DFT results

A top Mn atom (originally bonded to 5 Cl) carrying 1 PF3 on MnCl₂ (101̄4) (1.58 nm² slab cell) was studied in r²SCAN+rVV10, where its Bader charge of the Mn atom equals 1.40 e, its total Bader charge of the ligands equals 0.03 e, its outward displacement of the Mn atom equals 0.11 Å, its length of the Mn atom's shortest bond to the surface equals 2.44 Å and its number of the Mn atom's remaining bonds to the surface equals 5. An interstitial Mn atom (Mnᵢ) in cuprite Cu₂O was studied in r²SCAN, where its Bader charge of the Mn atom (defect charge +2) equals 1.33 e. Mn replacing Hf (Mn_Hf) in ordered Hf₀.₅Zr₀.₅O₂ in P1̄ (atomically ordered alloy) was studied in r²SCAN, where its Bader charge of the Mn atom (defect charge +2) equals 2.06 e, its Bader charge of the Mn atom (defect charge +1) equals 2.02 e, its Bader charge of the Mn atom (defect charge 0) equals 2.00 e, its Bader charge of the Mn atom (defect charge -1) equals 1.84 e and its Bader charge of the Mn atom (defect charge -2) equals 1.55 e.